First-principles data

crystal  space group  method  result
LaPtInGa2  F222  DFT (PBEsol)  density of electronic states g(E) within roughly 0.4 eV on either side of the Fermi level 0.469 states/eV per atom; highest zone-center phonon frequency of the computed cell 247.6 cm⁻¹
AlPOTeSe2  P1  MACE-MPA-0 (machine-learned potential)  arithmetic mean of the Voigt and Reuss shear moduli 13.94 GPa; modulus of elasticity (Hill average) 34.75 GPa; highest zone-center phonon frequency of the computed cell 888.4 cm⁻¹; alloy formation enthalpy from the P1 parent compounds AlPOSe₃ and AlPOTe₃ 6.978 meV atom⁻¹; νH 0.246; aggregate compressional wave velocity VP 3.347 km s⁻¹